Computed values

Crystal  Symmetry  System  Theory  Net magnetic moment [μB/atom]
FeAl₅  #189  ferromagnetic  rMS-RPBEl  0.10
Y₅Mn₃Sb₈  #166  -  DFT (r2SCAN)  0.78
Li₅MnPt₆  #71  with the lattice vectors of Mg₅MnPt₆  hybrid DFT (HSE06)  0.39
Mn₄FePtNi₄  #99  +1.6% biaxial strain parallel to (001)  hybrid DFT (HSE06)  2.32